Within r²SCAN+rVV10, vacancy-compensated Al-doped Hf0.75Zr0.25O2 (monoclinic, P21/c) with 6.25% Al on cation sites and 1.56% vacancies on O sites (stress-free, one quasi-random Hf23Zr7Al2O63 cell) is found to have a unit-cell angle β of 99.3 ° and a cell volume normalised by the number of cation sites of 34.20 Å^3.
the P21/c monoclinic phase of HfO2 with C dopants at 1.56% of anion sites and charge-neutralizing O vacancies at 1.56% of sites (stress-free, Hf32CO62 cell) was studied in r²SCAN+rVV10, where its unit-cell angle β equals 99.5 ° and its cell volume normalised by the number of cation sites equals 34.43 Å^3.